| crystal | space group | system | functional | computed bandgap [eV] |
|---|---|---|---|---|
| Be2Zn3SSe4 | R3m, #160 | P = 6 GPa | PBEsol | 2.0 |